Calculated properties

Crystal; Symmetry; Case; Method; Electron affinity [eV]
Sn₃S₄Se₂; -; neutral Se vacancy (V(Se)) in a sheet, periodic cell with 27 atoms; PBEsol+D3(BJ); 5.04
InGa3AsSb3; R3m; (11-20) surface, 4.3 Å film; GGA-PBEsol; 3.85
orthorhombic SnAg₂Se₃ (010); Imm2; film thickness 6.3 Å; r²SCAN; 4.94
orthorhombic MnTlCl₃ (001); Pnma; film thickness 21.7 Å; r²SCAN+rVV10; 3.32
Zr5Te4; I4/m; (001) surface, 3.8 Å film; r²SCAN; 3.58
orthorhombic ZnCdMgS₃ (010); Imm2; film thickness 7.9 Å; GGA-PBEsol; 3.89
In2S3; Fddd; (010) surface, 10.7 Å film; r²SCAN+D3(BJ)-ATM; 4.80
ErVO4; I41/a; (001) surface, 5.5 Å film; r²SCAN; 4.76